PBEsol on HSE06 geometries gives the zirconium-vacancy pair (ZrAl–VAl) in wurtzite AlN [#186] (charge -1, spin 1/2, about C1 symmetry, nucleus: N with 3 Al at 1.87 to 1.89 Å, with the most spin) a ¹⁴N isotropic hyperfine coupling constant of 18.3 MHz, a ¹⁴N anisotropic hyperfine constant b (A∥ = a + 2b) of 28.3 MHz, a ¹⁴N NQCC of 3.95 MHz and a Voronoi atomic spin population ρ of 0.632 electrons. HSE06 predicts that Sc on Ga's site next to a vacancy of N in wurtzite GaN [P63mc] (charge +2, spin 1/2, about Cs symmetry, nucleus: N with 4 Ga at 1.90 to 1.98 Å, 3.73 Å from the atom with the most spin, mean of 4 alike) has a ¹⁴N isotropic hyperfine coupling constant of 5.82 MHz, a ¹⁴N anisotropic hyperfine constant b (A∥ = a + 2b) of 1.77 MHz, a ¹⁴N NQCC of 0.73 MHz, an EFG asymmetry (Vxx − Vyy)/Vzz of 0.59, a Voronoi atomic spin population ρ of 0.034 electrons and a s-orbital spin population in the atom's PAW sphere of 0.002 electrons. r2SCAN on HSE06 geometries gives Si on B's site next to a vacancy of B in BN [F-43m] (charge +1, spin 3/2, about Cs symmetry, nucleus: N with 2 B at 1.52 Å and 1 Si at 1.65 Å, 2.6 Å from the atom with the most spin) (remark: in a test radical the isotropic part was over 25% off the all-electron value) a ¹⁴N isotropic hyperfine coupling constant of 19.8 MHz and a ¹⁴N anisotropic hyperfine constant b (A∥ = a + 2b) of 5.30 MHz.